crystal	symmetry	system	method	remark	result	expt.
orthorhombic Ag2NaKI4	I222, no. 23	-	LDA	-	theoretical band-gap energy 1.72 eV	-
monoclinic Co3PdSiGe3 (010)	Cm, no. 8	7.1 Å thick	HSE06	-	DOS within ~0.2 eV of EF 0.325 states/eV per atom	-
monoclinic SnCuPt4 (100)	C2/m, no. 12	4.4 Å thick	BEEF-vdW	doubtful	DOS within ~0.2 eV of EF 1.076 states/eV per atom	-
KNaRu2O6	C2/c	-	HSE06	not the ground state	theoretical widest gap in the density of states around EF 2.303 eV; theoretical gap between the highest occupied and lowest unoccupied levels 2.303 eV; maximum local spin moment 0.487 μB	-
orthorhombic BiCu	Pmma, no. 51	-	rVV10	-	theoretical band-gap energy 0.00 eV	BiCu (phase not stated): band gap = 0 eV (a metal, no gap)
NbIrCuAl	F-43m	-	r²SCAN	-	average volume per atom 14.6 Å3/atom	-
Ga4GeSb2Te	I-42m	-	r2SCAN+SOC	doubtful: the gap is so narrow that the bands may be inverted	hole effective mass mh* harmonically averaged over directions 0.044 m₀	-
K2NiF4-type CoK2F4 (001)	-	13.0 Å thick	PBEsol	-	surface energy γ 0.19 J/m^2	-